{"compound": "4H-SiC", "system": "titanium in an interstitial position, 4H polytype, charge 0, spin 1, about Cs symmetry, nucleus: C with 4 Si at 1.83 to 1.98 Å and 1 Ti at 2.13 Å, 2.13 Å from the atom with the most spin", "method": "r2SCAN on HSE06 geometries", "remark": "the ground state is unsure; in a test radical the isotropic part was over 25% off the all-electron value", "isotropic ¹³C hyperfine coupling constant [MHz]": -0.15, "¹³C anisotropic hyperfine parameter b (A∥ = a + 2b) [MHz]": -1.98}